Relaxed structures from a DFT study of Ag on Ge's site at the 30° Shockley partial in Ge (Fd-3m)

They can include metastable forms and reference structures, such as a clean host or a free molecule. Learned potentials proposed many of the starting structures, and made any amorphous part.

The defect in the dipole's cell (AgGe575), relaxed in r2SCAN:
576
Lattice="21.4749 -19.7064 0.976 20.3655 19.7064 -0.8394 0 0 16.0607" pbc="T T T"
Ge 12.505 6.935 -0.279
Ge 12.514 9.418 -0.323
Ge 28.772 10.248 -0.293
Ge 17.223 6.143 -0.158
Ge 26.491 6.965 -0.198
Ge 26.47 9.414 -0.206
Ge 14.853 10.231 -0.208
Ge 14.88 12.701 -0.184
Ge 17.278 3.684 -0.088
Ge 24.242 3.684 -0.08
Ge 24.186 6.139 -0.138
Ge 19.544 6.957 -0.133
Ge 19.524 9.417 -0.149
Ge 21.843 10.235 -0.149
Ge 21.851 12.694 -0.119
Ge 17.218 13.515 -0.124
Ge 24.167 13.515 -0.15
Ge 24.205 15.972 -0.081
Ge 21.94 2.86 -0.048
Ge 17.281 15.978 -0.047
Ge 19.619 16.808 -0.027
Ge 19.748 -0.417 0.093
Ge 26.66 -0.423 0.113
Ge 15.198 0.402 0.079
Ge 22.047 0.403 0.072
Ge 19.893 -2.874 0.201
Ge 12.934 -0.431 0.156
Ge 12.971 -2.903 0.288
Ge 26.884 -2.873 0.289
Ge 29.334 -6.955 0.452
Ge 10.748 -6.305 0.454
Ge 10.741 -3.897 0.456
Ge 8.411 -7.026 0.576
Ge 31.682 -6.152 0.587
Ge 31.706 -3.683 0.556
Ge 6.141 -2.895 0.696
Ge 34.05 -2.863 0.901
Ge 6.203 -0.409 0.872
Ge 3.947 0.431 0.968
Ge 41.284 -0.425 1.097
Ge 38.994 0.412 1.152
Ge 4.23 2.888 1.199
Ge 34.234 -0.402 1.321
Ge 6.599 3.688 1.282
Ge 6.646 6.155 1.373
Ge 34.548 3.754 1.471
Ge 34.577 6.194 1.522
Ge 8.995 6.937 1.59
Ge 29.956 6.987 1.643
Ge 32.243 2.974 1.679
Ge 29.943 9.432 1.677
Ge 11.354 10.243 1.67
Ge 9.599 -0.654 1.792
Ge 11.433 2.809 1.758
Ge 13.753 3.668 1.839
Ge 27.708 3.678 1.828
Ge 13.71 6.134 1.756
Ge 27.662 6.138 1.789
Ge 16.039 6.955 1.834
Ge 16.028 9.419 1.813
Ge 25.311 10.23 1.811
Ge 25.312 12.68 1.838
Ge 18.456 2.86 1.944
Ge 25.407 2.864 1.933
Ge 20.767 3.679 1.947
Ge 20.71 6.137 1.885
Ge 23.023 6.956 1.869
Ge 23 9.411 1.855
Ge 18.356 10.235 1.856
Ge 18.374 12.698 1.886
Ge 20.7 13.518 1.898
Ge 23.075 16.81 1.949
Ge 30.039 -0.414 2.001
Ge 20.754 15.978 1.973
Ge 16.286 -0.422 2.139
Ge 23.209 -0.422 2.096
Ge 11.748 0.381 2.137
Ge 18.585 0.405 2.099
Ge 25.488 0.41 2.079
Ge 18.754 -16.821 2.178
Ge 21.078 -15.988 2.162
Ge 21.134 -13.529 2.243
Ge 21.069 -3.694 2.221
Ge 16.423 -2.88 2.231
Ge 23.38 -2.876 2.23
Ge 16.518 -12.696 2.295
Ge 23.461 -12.709 2.264
Ge 16.523 -10.244 2.327
Ge 23.48 -10.248 2.3
Ge 18.834 -9.425 2.291
Ge 18.813 -6.969 2.283
Ge 25.8 -6.97 2.337
Ge 14.173 -6.171 2.344
Ge 21.126 -6.151 2.276
Ge 14.13 -3.715 2.293
Ge 28.086 -3.683 2.344
Ge 32.201 0.618 2.329
Ge 11.894 -9.471 2.444
Ge 25.809 -9.434 2.353
Ge 28.128 -6.148 2.427
Ge 9.582 -3.011 2.43
Ge 30.412 -2.831 2.439
Ge 30.493 -10.284 2.527
Ge 11.882 -7.03 2.473
Ge 32.856 -6.988 2.616
Ge 7.255 -6.217 2.602
Ge 7.277 -3.778 2.649
Ge 35.197 -6.177 2.795
Ge 7.577 0.376 2.798
Ge 35.253 -3.708 2.882
Ge 37.614 -2.902 2.949
Ge 2.831 -0.423 2.966
Ge 0.546 0.418 3.023
Ge 37.882 -0.44 3.156
Ge 35.619 0.392 3.238
Ge 7.799 2.824 3.272
Ge 35.69 2.877 3.425
Ge 33.424 7.003 3.55
Ge 10.174 6.078 3.634
Ge 10.17 3.582 3.691
Ge 31.091 3.871 3.655
Ge 31.087 6.279 3.668
Ge 12.512 6.927 3.742
Ge 12.519 9.409 3.704
Ge 28.788 10.233 3.715
Ge 28.859 2.878 3.842
Ge 26.502 6.964 3.806
Ge 26.476 9.417 3.803
Ge 14.854 10.233 3.811
Ge 14.878 12.705 3.84
Ge 14.948 2.851 3.891
Ge 17.27 3.676 3.93
Ge 24.245 3.687 3.935
Ge 17.216 6.137 3.859
Ge 24.194 6.142 3.875
Ge 19.538 6.955 3.884
Ge 19.523 9.415 3.865
Ge 21.842 10.236 3.865
Ge 21.858 12.696 3.893
Ge 17.216 13.514 3.899
Ge 24.175 13.521 3.86
Ge 24.225 15.979 3.927
Ge 28.898 0.404 4.003
Ge 21.943 2.861 3.967
Ge 17.275 15.977 3.982
Ge 19.609 16.807 3.996
Ge 19.775 -0.416 4.108
Ge 26.629 -0.417 4.107
Ge 15.076 0.398 4.129
Ge 22.064 0.406 4.093
Ge 22.216 -16.817 4.163
Ge 17.627 -15.985 4.209
Ge 24.556 -15.986 4.19
Ge 17.595 -3.698 4.24
Ge 19.897 -2.873 4.217
Ge 12.767 -0.457 4.236
Ge 17.667 -13.527 4.284
Ge 24.618 -13.525 4.275
Ge 19.983 -12.704 4.26
Ge 26.958 -12.714 4.346
Ge 19.993 -10.245 4.296
Ge 15.366 -9.427 4.344
Ge 22.313 -9.427 4.304
Ge 15.346 -6.976 4.341
Ge 22.295 -6.968 4.294
Ge 17.651 -6.154 4.292
Ge 24.617 -6.155 4.328
Ge 24.561 -3.696 4.264
Ge 12.973 -2.906 4.31
Ge 26.877 -2.866 4.311
Ge 13.066 -10.271 4.422
Ge 26.986 -10.244 4.376
Ge 29.326 -9.432 4.504
Ge 29.336 -6.949 4.461
Ge 10.701 -6.177 4.477
Ge 10.684 -3.713 4.488
Ge 31.683 -3.604 4.511
Ge 8.407 -7.025 4.589
Ge 31.676 -6.1 4.565
Ge 6.185 -2.925 4.702
Ge 6.4 -0.457 4.818
Ge 34.078 -2.863 4.88
Ge 4.098 0.409 4.932
Ge 32.297 0.626 4.904
Ge 34.444 -0.425 5.227
Ge 41.233 -0.426 5.155
Ge 38.948 0.415 5.219
Ge 4.253 2.879 5.202
Ge 6.614 3.681 5.277
Ge 6.656 6.152 5.378
Ge 34.58 3.771 5.453
Ge 34.589 6.209 5.532
Ge 32.284 2.984 5.565
Ge 9.001 6.94 5.599
Ge 29.948 7.022 5.712
Ge 29.94 9.457 5.72
Ge 11.346 10.273 5.675
Ge 11.401 2.791 5.789
Ge 27.701 3.706 5.846
Ge 13.701 6.117 5.78
Ge 27.656 6.161 5.811
Ge 16.028 9.412 5.828
Ge 25.308 10.235 5.818
Ge 30.259 -0.368 5.929
Ge 25.409 2.869 5.95
Ge 13.736 3.647 5.862
Ge 20.712 6.139 5.897
Ge 16.032 6.946 5.851
Ge 23.024 6.958 5.881
Ge 22.999 9.412 5.868
Ge 18.358 10.229 5.871
Ge 18.381 12.692 5.899
Ge 25.305 12.682 5.854
Ge 20.706 13.516 5.91
Ge 18.46 2.862 5.958
Ge 20.769 3.682 5.961
Ge 20.765 15.976 5.982
Ge 23.088 16.81 5.957
Ge 16.321 -0.423 6.113
Ge 23.219 -0.418 6.125
Ge 18.61 0.407 6.094
Ge 25.507 0.413 6.106
Ge 18.753 -16.817 6.202
Ge 21.076 -15.983 6.185
Ge 21.07 -3.69 6.24
Ge 16.43 -2.879 6.24
Ge 21.134 -13.523 6.262
Ge 16.529 -12.686 6.305
Ge 23.46 -12.7 6.282
Ge 16.528 -10.235 6.342
Ge 23.484 -10.237 6.317
Ge 18.839 -9.419 6.309
Ge 18.815 -6.964 6.303
Ge 21.128 -6.147 6.296
Ge 14.137 -3.715 6.315
Ge 23.381 -2.872 6.251
Ge 11.574 0.355 6.26
Ge 11.897 -9.465 6.433
Ge 25.815 -9.422 6.371
Ge 11.888 -7.028 6.437
Ge 25.811 -6.955 6.352
Ge 14.181 -6.17 6.353
Ge 28.144 -6.128 6.437
Ge 28.107 -3.655 6.358
Ge 30.443 -2.798 6.438
Ge 30.494 -10.279 6.54
Ge 32.836 -6.944 6.619
Ge 7.248 -6.225 6.623
Ge 9.549 -3 6.579
Ge 7.255 -3.787 6.697
Ge 35.185 -6.164 6.814
Ge 35.228 -3.694 6.906
Ge 2.902 -0.422 6.926
Ge 7.39 0.414 6.923
Ge 37.589 -2.89 6.969
Ge 0.617 0.419 6.994
Ge 37.764 -0.419 7.211
Ge 9.527 -0.648 7.256
Ge 35.471 0.447 7.308
Ge 7.762 2.847 7.306
Ge 35.658 2.915 7.448
Ge 31.149 3.723 7.643
Ge 33.433 7.013 7.564
Ge 10.151 3.591 7.713
Ge 10.165 6.086 7.653
Ge 31.133 6.178 7.669
Ge 12.512 9.424 7.709
Ge 28.772 10.254 7.737
Ge 28.864 2.903 7.847
Ge 12.504 6.938 7.753
Ge 26.484 6.989 7.813
Ge 26.465 9.431 7.813
Ge 14.853 10.232 7.821
Ge 14.88 12.702 7.845
Ge 29.068 0.454 7.943
Ge 14.963 2.85 7.905
Ge 17.277 3.684 7.944
Ge 24.241 3.688 7.949
Ge 17.223 6.143 7.874
Ge 24.186 6.144 7.89
Ge 19.544 6.958 7.899
Ge 19.525 9.417 7.883
Ge 21.844 10.236 7.882
Ge 21.852 12.695 7.912
Ge 17.22 13.515 7.905
Ge 24.168 13.514 7.881
Ge 21.94 2.862 7.981
Ge 17.283 15.977 7.983
Ge 24.206 15.972 7.95
Ge 19.622 16.808 8.002
Ge 19.756 -0.415 8.134
Ge 26.765 -0.399 8.08
Ge 15.195 0.402 8.114
Ge 22.06 0.406 8.118
Ge 22.234 -16.815 8.171
Ge 17.615 -15.982 8.229
Ge 24.572 -15.986 8.195
Ge 19.9 -2.87 8.238
Ge 12.931 -0.431 8.189
Ge 17.664 -13.522 8.301
Ge 24.627 -13.524 8.284
Ge 19.982 -12.701 8.278
Ge 19.999 -10.241 8.312
Ge 22.319 -9.42 8.321
Ge 22.307 -6.959 8.31
Ge 17.646 -6.148 8.31
Ge 24.631 -6.141 8.344
Ge 17.594 -3.691 8.259
Ge 24.58 -3.68 8.279
Ge 12.971 -2.902 8.319
Ge 26.903 -2.852 8.33
Ge 26.966 -12.717 8.356
Ge 13.054 -10.245 8.438
Ge 26.99 -10.244 8.39
Ge 15.365 -9.427 8.361
Ge 15.339 -6.976 8.359
Ge 29.327 -9.425 8.518
Ge 29.333 -6.938 8.48
Ge 10.749 -6.303 8.484
Ge 10.741 -3.896 8.486
Ge 31.663 -3.574 8.55
Ge 8.411 -7.022 8.606
Ge 31.666 -6.076 8.587
Ge 6.142 -2.896 8.727
Ge 34.049 -2.84 8.909
Ge 6.201 -0.409 8.904
Ge 3.945 0.431 9.001
Ge 41.304 -0.425 9.127
Ge 39.021 0.416 9.181
Ge 4.231 2.889 9.231
Ge 34.307 -0.389 9.311
Ge 6.6 3.691 9.313
Ge 6.647 6.159 9.404
Ge 34.568 3.776 9.497
Ge 34.591 6.213 9.552
Ge 8.996 6.945 9.62
Ge 32.256 3.034 9.689
Ge 29.961 7.014 9.685
Ge 29.946 9.451 9.713
Ge 11.346 10.276 9.688
Ge 9.596 -0.655 9.824
Ge 11.432 2.809 9.789
Ge 27.686 3.763 9.83
Ge 13.71 6.135 9.786
Ge 27.654 6.199 9.803
Ge 16.028 9.422 9.843
Ge 25.313 10.228 9.842
Ge 13.752 3.669 9.87
Ge 20.712 6.137 9.915
Ge 16.039 6.957 9.865
Ge 23.025 6.957 9.9
Ge 23.001 9.412 9.885
Ge 18.357 10.237 9.886
Ge 18.373 12.7 9.918
Ge 25.313 12.678 9.869
Ge 20.699 13.519 9.929
Ge 30.097 -0.342 10.043
Ge 18.458 2.862 9.975
Ge 25.419 2.875 9.955
Ge 20.77 3.68 9.979
Ge 20.752 15.978 10.005
Ge 23.075 16.808 9.982
Ge 23.285 -0.406 10.119
Ge 18.586 0.407 10.133
Ge 25.6 0.421 10.096
Ge 18.765 -16.817 10.208
Ge 21.086 -15.984 10.193
Ge 16.287 -0.421 10.172
Ge 11.744 0.382 10.168
Ge 32.282 0.667 10.218
Ge 21.14 -13.524 10.274
Ge 16.531 -12.682 10.325
Ge 23.466 -12.702 10.295
Ge 23.487 -10.239 10.332
Ge 18.844 -9.414 10.323
Ge 18.824 -6.958 10.315
Ge 21.139 -6.138 10.309
Ge 14.131 -3.711 10.324
Ge 21.09 -3.68 10.256
Ge 16.425 -2.877 10.262
Ge 23.409 -2.861 10.272
Ge 16.532 -10.232 10.358
Ge 25.816 -9.42 10.385
Ge 25.813 -6.953 10.371
Ge 14.176 -6.166 10.376
Ge 28.109 -3.654 10.386
Ge 11.899 -9.459 10.477
Ge 11.884 -7.021 10.505
Ge 28.142 -6.125 10.462
Ge 9.582 -3.012 10.461
Ge 30.422 -2.772 10.497
Ge 30.492 -10.272 10.557
Ge 32.84 -6.94 10.631
Ge 7.255 -6.219 10.635
Ge 7.277 -3.78 10.681
Ge 35.193 -6.166 10.817
Ge 7.575 0.376 10.829
Ge 35.24 -3.701 10.904
Ge 37.609 -2.899 10.973
Ge 2.83 -0.425 11.002
Ge 0.544 0.418 11.061
Ge 37.908 -0.442 11.178
Ge 35.65 0.39 11.261
Ge 7.798 2.824 11.302
Ge 35.693 2.874 11.451
Ge 33.437 7.017 11.581
Ge 10.169 3.584 11.721
Ge 31.111 3.891 11.692
Ge 10.174 6.082 11.662
Ge 31.106 6.293 11.703
Ge 12.514 9.422 11.722
Ge 28.84 3.007 11.824
Ge 12.509 6.937 11.765
Ge 26.505 6.968 11.845
Ge 26.477 9.418 11.839
Ge 14.85 10.24 11.839
Ge 28.789 10.233 11.754
Ge 14.948 2.852 11.921
Ge 17.216 6.138 11.889
Ge 24.198 6.141 11.904
Ge 19.539 6.955 11.914
Ge 19.523 9.416 11.896
Ge 21.843 10.235 11.896
Ge 14.87 12.713 11.867
Ge 21.858 12.696 11.924
Ge 17.21 13.517 11.929
Ge 24.177 13.516 11.894
Ge 29.011 0.606 12.032
Ge 21.952 2.863 11.995
Ge 17.271 3.677 11.96
Ge 24.255 3.685 11.965
Ge 17.266 15.98 12.011
Ge 24.225 15.975 11.959
Ge 19.603 16.807 12.026
Ge 19.796 -0.413 12.127
Ge 22.094 0.408 12.107
Ge 22.217 -16.816 12.196
Ge 17.628 -15.983 12.238
Ge 24.557 -15.984 12.222
Ge 19.904 -2.869 12.246
Ge 26.763 -0.363 12.16
Ge 15.073 0.399 12.159
Ge 17.671 -13.525 12.314
Ge 24.62 -13.522 12.306
Ge 19.987 -12.698 12.291
Ge 20.001 -10.237 12.327
Ge 22.322 -9.414 12.336
Ge 22.312 -6.952 12.327
Ge 17.656 -6.148 12.322
Ge 17.6 -3.694 12.269
Ge 24.612 -3.662 12.307
Ge 12.972 -2.905 12.341
Ge 12.765 -0.457 12.266
Ge 26.959 -12.709 12.377
Ge 26.99 -10.238 12.407
Ge 15.372 -9.42 12.375
Ge 15.351 -6.97 12.371
Ge 24.639 -6.129 12.364
Ge 26.946 -2.823 12.375
Ge 13.074 -10.26 12.453
Ge 29.327 -9.42 12.536
Ge 29.344 -6.932 12.499
Ge 10.701 -6.176 12.51
Ge 10.684 -3.712 12.52
Ge 8.407 -7.024 12.624
Ge 31.678 -6.068 12.601
Ge 31.667 -3.56 12.609
Ge 6.185 -2.925 12.733
Ge 32.279 0.528 12.717
Ge 34.081 -2.863 12.908
Ge 6.399 -0.458 12.851
Ge 4.097 0.409 12.966
Ge 34.44 -0.426 13.223
Ge 41.222 -0.426 13.192
Ge 4.253 2.878 13.234
Ge 38.932 0.412 13.261
Ge 6.614 3.681 13.307
Ge 6.656 6.151 13.408
Ge 34.548 3.737 13.473
Ge 32.264 2.869 13.568
Ge 34.578 6.183 13.561
Ge 9.001 6.94 13.629
Ge 11.347 10.268 13.701
Ge 11.402 2.792 13.818
Ge 13.699 6.122 13.804
Ge 29.955 7.005 13.751
Ge 29.944 9.444 13.756
Ge 13.736 3.65 13.889
Ge 27.708 3.703 13.895
Ge 20.714 6.138 13.927
Ge 27.658 6.155 13.855
Ge 16.032 6.948 13.88
Ge 23.027 6.955 13.911
Ge 16.025 9.415 13.856
Ge 23 9.41 13.899
Ge 18.356 10.23 13.9
Ge 25.311 10.225 13.858
Ge 18.377 12.693 13.929
Ge 25.307 12.675 13.89
Ge 20.704 13.516 13.94
Ag 30.294 -0.317 13.98
Ge 18.463 2.862 13.986
Ge 25.414 2.867 13.983
Ge 20.773 3.681 13.989
Ge 20.761 15.976 14.011
Ge 23.085 16.809 13.987
Ge 16.325 -0.422 14.136
Ge 23.233 -0.415 14.144
Ge 18.614 0.407 14.112
Ge 25.526 0.41 14.131
Ge 18.746 -16.819 14.234
Ge 21.072 -15.983 14.216
Ge 21.134 -13.522 14.293
Ge 16.519 -12.7 14.335
Ge 23.461 -12.696 14.313
Ge 23.489 -10.232 14.347
Ge 18.835 -9.424 14.339
Ge 18.814 -6.967 14.332
Ge 21.128 -6.148 14.325
Ge 14.137 -3.716 14.345
Ge 21.074 -3.69 14.267
Ge 16.429 -2.879 14.268
Ge 23.386 -2.87 14.28
Ge 11.574 0.356 14.29
Ge 16.523 -10.246 14.372
Ge 25.822 -9.412 14.401
Ge 25.829 -6.94 14.386
Ge 14.18 -6.171 14.383
Ge 28.209 -3.607 14.418
Ge 11.897 -9.469 14.465
Ge 11.887 -7.031 14.468
Ge 28.163 -6.096 14.477
Ge 30.494 -10.279 14.569
Ge 32.836 -6.952 14.646
Ge 9.549 -3 14.61
Ge 30.568 -2.726 14.629
Ge 7.248 -6.225 14.656
Ge 7.254 -3.787 14.729
Ge 35.181 -6.163 14.848
Ge 35.223 -3.693 14.938
Ge 37.58 -2.891 15.003
Ge 2.897 -0.423 14.958
Ge 0.609 0.417 15.029
Ge 7.392 0.414 14.953
Ge 37.716 -0.419 15.248
Ge 9.528 -0.648 15.286
Ge 35.4 0.437 15.348
Ge 7.763 2.847 15.335
Ge 35.635 2.903 15.477
Ge 33.418 6.985 15.592
Ge 10.152 3.59 15.743
Ge 31.136 3.626 15.665
Ge 10.165 6.084 15.682
Ge 31.129 6.108 15.698
Ge 28.851 2.795 15.881
Ge 14.963 2.852 15.932
Ge 28.943 0.316 15.965
Ge 22.23 -16.817 16.202
Ge 24.568 -15.988 16.225
Ge 17.597 -15.992 16.259
Ge 17.655 -13.532 16.332
Ge 24.624 -13.527 16.313
Ge 19.974 -12.709 16.308
Ge 19.992 -10.249 16.342
Ge 22.298 -6.971 16.339
Ge 17.64 -6.155 16.338
Ge 17.589 -3.696 16.285
Ge 24.569 -3.7 16.306
Ge 26.964 -12.722 16.385
Ge 26.988 -10.251 16.419
Ge 15.356 -9.44 16.39
Ge 22.312 -9.429 16.351
Ge 15.333 -6.986 16.388
Ge 24.619 -6.156 16.372
Ge 13.045 -10.267 16.467
Ge 29.324 -9.438 16.549
